VCuO$_3$ in R3c by r²SCAN+U -> E$_f$ -1.74 eV atom⁻¹
Al$_2$Mn$_5$VSi$_{10}$ in C2 by r²SCAN -> E$_f$ -0.24 eV atom⁻¹